Calculated properties

| crystal | symmetry | functional | result | experiment |
|---|---|---|---|---|
| cubic GeTe (germanium monotelluride) | No. 198 | HSE06, on the structure from r2SCAN+rVV10, of the electrons alone, at long wavelengths | Δn (HSE06) 0.000; refractive index n (HSE06) 5.795 | GeTe (R3m): refractive index = 6 (polycrystal, 298 K, zero-frequency limit, electronic part only) |
| monoclinic LiNi6O7 | No. 12 | r2SCAN meta-GGA | K_0 200 GPa | - |